Task: estimate the HSE06 hybrid DFT result for the Sb_{N} defect in wurtzite gallium(III) nitride (charge +2, spin 1, about C1 symmetry, nucleus: Ga with 3 N at 1.89 to 1.90 Å and 1 Sb at 2.51 Å, 2.51 Å from the atom with the most spin) (remark: the ground state is unsure).
Answer: ⁶⁹Ga quadrupole coupling constant 61.5 MHz, quadrupole asymmetry parameter 0.11, N↑ − N↓ in the atom's Voronoi cell 0.105 electrons, l = 0 projected spin population in the atom's PAW sphere -0.005 electrons, integrated p spin density inside the atomic PAW sphere 0.045 electrons and integrated d spin density inside the atomic PAW sphere 0.022 electrons